[RPBE on r²SCAN+rVV10 geometries] short-circuited Mo(110)/wurtzite Al₀.₆₇Sc₀.₃₃N(0001)/Mo(110) capacitor, 8 cation planes thick, ordered alloy with zigzag chains of the rarer cation, bcc Mo strained to fit the film, abrupt single-domain model, with Hf in place of all the outermost cations at its top interface, polarized away from the top interface (remark: the same calculation in HSE06 missed its lab check): electron barrier Φ_e at the interface with negative bound polarization charge = 0.82 eV, electron injection barrier at the electrode to which the polarization points = 1.27 eV, hole barrier height for polarization directed away from the interface = 2.15 eV, φ_Bp at the interface where P points from the film into the electrode = 1.70 eV
[r²SCAN+rVV10//rev-vdW-DF2] reaction Ni(CH2CHCH2)2* → Ni(CH2CHCH2)* + CH2CHCH2* on Ni-terminated δ-Ni2Si(100) (axes b < a < c) precovered with 7.6 H per nm², A = 1.05 nm² (remark: the same calculation in rev-vdW-DF2 missed its lab check on clean surfaces' barriers): barrier height from the adsorbed reactant to the transition state = 0.06 eV, E_a,app (from the gas-phase reactant) = -2.54 eV
[HISS] an O vacancy with added F near the interface of amorphous ZrO2 on amorphous Al2O3, 1.8 Å into the amorphous ZrO2 from interface 1 (remark: one site in one model; not checked against measurements): E_bind of F (isolated-atom reference, positive = stable against loss of the atom), same charge +1 with and without the atom = 6.57 eV, energy required to remove the F atom to a free atom, with the Fermi level at the CBM of amorphous ZrO₂ = 6.00 eV
[r²SCAN on r²SCAN+rVV10 geometries] uncovered (111) face of copper, Co atom (in C11H10Co2O5; bonded to 4 C, and to 3 Cu of the surface) of the adsorbed product of the step CCTBA → CO* + C11H10Co2O5* (CCTBA dissociates at its Co-C bond), adsorbate coverage of 1.14 per nm² (remark: the product may have lower forms): ground-state partial charge on Co from Bader analysis = 0.44 e, Q_Bader of Co (final state, incl. core-hole charge) = 0.32 e, gain in QTAIM electron population of the adsorbate due to the core hole (exaggerates the charge transfer) = 0.89
[rev-vdW-DF2//r²SCAN+rVV10] fluorinated monoclinic ZrO2(-111), with 18.0 F per nm², reaction Zr* + PEt3(g) → Zr(PEt3)* at a top Zr atom (originally bonded to 6 F; already out on the surface, 6.4 Å from its lattice site), in a rebuilt form of the surface, 1.33 nm² cell (remark: not checked against measurements; a state may be metastable; the surface has many rebuilt forms, and lower ones may exist; the surface is metastable, as it has a lower form): reaction energy of the ligand's uptake = -1.63 eV
[DFT (r2SCAN)] Si (Fd3̄m), Be interstitial at the 30° Shockley partial dislocation, Burgers vector 1/6⟨112⟩, line along ⟨110⟩, glide plane (111), core structure: glide set, with its core atoms paired along the line, one defect per 15.4 Å of line: nearest-neighbour distance of Be in the bulk, charge state +1 = 2.29 angstrom, Lowdin charge of Be, bulk defect in charge state +1 = 1.52 e, Hirshfeld-projected atomic moment of beryllium in the bulk for defect charge +1 = 0.21 μ_B
[BEEF-vdW on rescaled rev-vdW-DF2 geometries] H out-diffusion at the Si/Ti-terminated (131) face of C54-type TiSi₂, axes a < b < c, the most weakly bound atom of an adsorbed layer of 9.5 H atoms/nm² (7 per cell), with the others left on the surface, from its most stable site 2.15 to 4.3 Å deep to that up to 2.15 Å deep (remark: not checked against measurements): zero-point-exclusive overall barrier height = 0.48 eV
[rev-vdW-DF2] clean Ag(111) single-crystal surface, ordered monolayer of the phosphonic acid C6H7O3P (R-PO(OH)2 → RPO3H* + ½ H2, R = phenyl), surface density 4.63 molecules per nm², 2 in each cell (remark: this kind of calculation missed its lab check; such tilts were far too large): mean tilt angle θ of the tails relative to the surface normal = 11 deg
[rev-vdW-DF2] CHCHCH adsorbed on the Rh(100) surface: q_ads (Bader) = -0.35 e, work function shift on adsorption at 1 adsorbate per 1.16 nm² = -0.41 eV, highest adsorbate normal-mode frequency (harmonic approximation) = 2994 cm^-1
[hybrid DFT (HSE06)] theta-Al₂O₃, gallium-magnesium pair (Ga(Al)–Mg(Al)), charge 0, spin 1/2, on the Al site with 4 O at a mean 1.77 Å and the Al site with 6 O at a mean 1.93 Å, about C1 symmetry, nucleus: O with 3 Al at 1.77 to 1.87 Å, 2.65 Å from the atom with the most spin (remark: HSE06, which gave the structure, may spread the hole too far): smallest-magnitude principal value of the ¹⁷O hyperfine tensor = -0.06 MHz, intermediate-magnitude principal value of the ¹⁷O hyperfine tensor = 0.09 MHz, largest-magnitude principal value of the ¹⁷O hyperfine tensor = -27.1 MHz, core-polarization contribution to the ¹⁷O isotropic hyperfine coupling constant = 7.22 MHz
[HSE06 on r²SCAN geometries] amorphous multicomponent oxide with In, Ga and Zn cations in a mole ratio of 4:1:1, In atom (bonded to 6 O at 2.13 to 2.35 Å) (the lower in coupling of 2 such), defect-free, melt-quenched sample 5 (remark: such values missed their lab check, which had only other elements; a learned potential made the glass; the sign means little, as η is near 1): ¹¹⁵In quadrupolar coupling constant C_Q = 202 MHz
[DD-RSH-CAM] Zn₄SeS₃ (P4̄3m), rhenium-for-zinc substitution (Re(Zn)), ordered alloy: d_min(Re–S), q = +3 = 2.22 angstrom, Re off-site displacement, q = +3 = 0.03 angstrom, d_min(Re–S), q = +2 = 2.25 angstrom, Re off-site displacement, q = +2 = 0.04 angstrom, d_min(Re–S), q = +1 = 2.28 angstrom, Re off-site displacement, q = +1 = 0.02 angstrom
[DFT (PBEsol)] Ni dopant at a twin boundary on the (213̄1) plane of hcp ruthenium, solute concentration per unit boundary area: 1.07 nm⁻² (remark: the same calculation in r2SCAN missed its lab check): strongest-binding-site segregation energy, relative to the most stable site in bulk Ru (negative if bound) = -0.61 eV
[optB88-vdW//rev-vdW-DF2] CCHCHCC* → CHCC* + CHC* on Si-terminated Mo₅Si₃(110) (remark: not checked against measurements): reaction energy at infinite separation of the adsorbed species = 0.68 eV
[r²SCAN ΔSCF on HSE06 geometries] amorphous Al₂O₃ film on amorphous InGaZn₄O₇, Zn atom (bonded to 3 O at 1.97 to 2.07 Å and 1 N at 2.00 Å; bonded to the added N; 3.1 Å into the amorphous InGaZn4O7 from the interface) at an O vacancy with added N (charge +4; spin moment 1 μB; 1.7 Å into the amorphous InGaZn4O7 from the interface) in a stack (remark: atoms' shifts narrowly missed their lab check; one small model of the interface; the mean of any spin-split line; includes a wider rearrangement of the stack; atoms move off their sites): Zn 2p BE shift vs. the same atom without the defect = 0.84 eV
[PBEsol ΔSCF on r²SCAN+rVV10 geometries] W(110), with half a layer of O in threefold hollows (2×1), surface W atom (bonded to O and 10 W, and to O of the adsorbate; 1.2 Å below the adsorbate-free surface's top heavy atom) beside the adsorbed product of the step H2O → OH* + H* (H2O dissociates at a bond to H), coverage 0.88 per nm² (remark: its lab check passed, but had no case like this; the product may have lower forms): W 4f7/2 binding energy (referenced to the Fermi level, calibrated to one measured line) = 31.70 eV, XPS chemical shift of W 4f7/2 from the substrate component = 0.31 eV
[rev-vdW-DF2] OH-terminated monoclinic HfO₂(001) (7.6 bridging OH nm⁻²), band of the Mo-Cl stretch of Cl bonded to Mo (one mode per cell) at the reacting site before the step O-H* + O-MoO2Cl* → (O)2MoO2* + HCl (earlier: MoO2Cl2 binds at O-H and loses Cl as HCl), simulation cell of 1.1 nm²: average length of the stretching bonds = 2.372 angstrom
[DD-PBE0 on HSE06 geometries] β-Ga₂O₃, hafnium-oxygen pair (Hf(Ga)–Oᵢ), charge 0, spin 1/2, on the Ga site with 6 O at a mean 2.00 Å, about C1 symmetry, nucleus: Hf with 7 O at 2.04 to 2.22 Å, part of the defect, 2.08 Å from the atom with the most spin (remark: this charge is never the stable one; the isotropic part lacks core polarization): isotropic hyperfine coupling constant of ¹⁷⁷Hf = -28.7 MHz, ¹⁷⁷Hf anisotropic hyperfine parameter b (A∥ = a + 2b) = -0.75 MHz
[r²SCAN-D4//rev-vdW-DF2] solid Hf2(thd)2(OiPr)6, molecular crystal, space group P1̄, Z = 1 per primitive cell, ordered model of a disordered crystal (remark: the same calculation in rev-vdW-DF2 missed its lab check on differences between like compounds; melting and decomposition are ignored; this method overstates metal-organics' vapor pressures, on average over tenfold; a very soft mode may overstate the entropy and pressure): log10 of the vapor pressure in Pa at 25 °C = -7.6, log10 of the vapor pressure in Pa at 200 °C = 3.1, log10 of the vapor pressure in Pa at 250 °C = 4.8, log10 of the vapor pressure in Pa at 300 °C = 6.2, T_subl at p_sat = 1 Torr = 450 K
[HSE06-D3(BJ)//r²SCAN+rVV10] clean Ge(001)-(2×1), reaction SiH4(g) → SiH3* + H* (dissociative adsorption; SiH3 goes to the Ge atom and H to the B atom) at the two atoms of one dimer (bare Ge and bare B), surface supercell of 2.56 nm² (remark: not checked against measurements): product energy referenced to the separated reactants = -1.89 eV
[DFT (r2SCAN)] indium gallium oxide (amorphous, 1 In per 5 Ga), O atom (bonded to 1 In and 3 Ga at 1.89 to 2.26 Å), defect-free, melt-quenched sample 6 (remark: such values missed their lab check; a learned potential made the glass): ¹⁷O quadrupolar coupling constant C_Q = 3.37 MHz, quadrupole asymmetry parameter η = 0.34
[HSE06 (relaxed in HSE06)] N on O's site in amorphous Ga-Zn oxide (Ga:Zn = 1:5), at an O site originally bonded to Zn at 1.85 Å, Zn at 1.94 Å, Zn at 2.02 Å, Zn at 2.44 Å (remark: a learned potential made the glass; not checked against measurements, and a related check on crystals missed; the RPA puts such levels lower in energy; one site in one model; includes a lasting rearrangement of the glass): E_CBM - E(+/-) = 0.82 eV
[HISS] zinc-blende BN, magnesium-for-boron substitution (Mg(B)), net spin moment: 2 μB for charge +1, 1 μB for charge 0: mass-weighted atomic displacement between the relaxed +1 and 0 charge states = 1.02 amu^½ Å, peak atomic displacement for the +1/0 charge-state pair = 0.11 angstrom
[hybrid DFT (HSE06)] tetragonal SrTiO3 (I4/mcm), Hg on Ti's site, charge -1, spin 1/2, about C1 symmetry, nucleus: Hg with 6 O at 2.09 to 2.26 Å, part of the defect and with the most spin (remark: this charge is never the stable one; some of the distortion may be the host's own; the isotropic part lacks core polarization): smallest-magnitude principal value of the ¹⁹⁹Hg hyperfine tensor = -1528 MHz, middle principal ¹⁹⁹Hg hyperfine interaction constant by absolute value = -1566 MHz, largest principal ¹⁹⁹Hg hyperfine interaction constant by absolute value = -2039 MHz
[PBEsol on r²SCAN geometries] reconstructed a-SiO₂ surface with free OH groups, further modified with 0.7 HCl per nm², recoil ejection of Cl from the surface, Cl recoil perpendicular to and away from the surface, site 0.33 Å below the outermost atom, 1 Cl–Si surface bond, cell area 1.45 nm², 0 K (remark: not checked against measurements; a learned potential made the glass): frozen-geometry removal energy E_rem of neutral Cl = 5.28 eV
[r²SCAN ΔSCF on r²SCAN+rVV10 geometries] (0001) face of hexagonal-phase La₂O₃ after hydroxylation, with OH at an areal density of 10.0 nm⁻², surface O atom (bonded to O and 3 La; 2.7 Å below the adsorbate-free surface's top heavy atom) beside reacted XeF2 (split into Xe (with no bond to the surface) and 2 × F (on La)), adsorbate coverage of 0.83 per nm² (remark: its lab check passed, but had no case like this; one of several forms of this termination; the surface is metastable, as it has a lower form; the substrate's O line converged slowly; other products may be lower; a little less sure, as it converged slowly): XPS chemical shift of O 1s from the substrate component = 2.91 eV, final-state term of ΔE_B(O 1s) relative to the substrate peak = 0.45 eV
[ωB97M-V/SMD//B3LYP-D4] the aqueous cleavage of the Si-H bond of SiH(SiH3)2-H (a cluster model of silicon) by OH⁻, 2 further explicit waters, etchant at 1 mol/L, associative path (remark: this method missed its lab check; rough, as its top isn't a saddle): Gibbs free energy of activation ΔG‡ at 25 °C for the greatest climb from the reactants or any previously reached minimum = 52.6 kJ mol⁻¹, log10 of the pseudo-first-order Eyring rate constant per bond in s⁻¹ at 25 °C and 1 mol/L etchant = 3.6, log_10 of the second-order transition-state theory rate constant per bond in M⁻¹ s⁻¹ (25 °C, dilute limit) = 3.6
[DFT (r2SCAN)] Zn in place of Si near the interface of amorphous SiO₂ atop amorphous InGaZnO₄ in model 2, 1.9 Å deep in the a-SiO₂ layer measured from interface 2, bonded to 4 O (remark: one site in one model; a metastable level in HSE06; includes a wider rearrangement of the stack; involves a charge at which the stack's own anions bond to each other; the same calculation in HSE06 missed its lab check): trap energy E_T − E_V for the 0/-1 transition, with respect to the a-InGaZnO₄ valence band = 0.76 eV
[B3LYP-D4/C-PCM] the aqueous cleavage of the Ge-Ge bond of Ge(OH)-Ge at a corner of a ten-atom cage cut from germanium and capped with H, as on a (111) face (a cluster model of germanium) by water, 3 further explicit waters, in pure water, associative path (remark: this method missed its lab check; ωB97M-V's barriers for Ge and SiGe are far above those from measured etch rates): free energy rise between the two structures that determine the ωB97M-V barrier (25 °C) = 142.4 kJ mol⁻¹
[PBEsol on HSE06 geometries] anatase (TiO₂), nickel-for-titanium substitution (Ni(Ti)), charge -1, spin 1/2, about D2d symmetry, nucleus: O with 1 Ni at 1.85 Å and 2 Ti at 1.95 Å, 1.85 Å from the atom with the most spin, mean of 2 alike: ¹⁷O A_iso = -7.27 MHz, ¹⁷O dipolar hyperfine coupling T (A∥ = a_iso + 2T) = 1.75 MHz, oxygen-17 quadrupole coupling constant (QCC) = -4.90 MHz, ∫(ρ↑ − ρ↓) dV over the atom's Voronoi cell = -0.020 electrons
[r²SCAN+rVV10 on rev-vdW-DF2 geometries] bare CoSi2(111), ending in a Si-Co-Si trilayer, ordered monolayer of the thiol C4H10S (R-SH → RS* + ½ H2, R = butyl), surface density 4.1 molecules per nm², 2 in each cell (remark: not checked against measurements): energy of reaction per attached molecule starting from the unfunctionalised substrate and the gas (negative if downhill) = -1.73 eV, bare-surface work function Φ_0 = 5.34 eV
[RPBE on r²SCAN geometries] NiSi (Pnma), vacancy-assisted rhodium migration, solute Rh substituted for Si plus an Si vacancy as the starting pair, whose minimum-energy configuration has Rh on the Ni site, b < a < c (remark: not checked against measurements; an upper bound; activation energies built on it missed their lab check): diffusion barrier along [010] = 1.26 eV, E_m (3D), upper bound = 1.56 eV, maximum saddle-point energy of the dopant-moving jumps, with the lowest dopant–vacancy pair as zero = 1.11 eV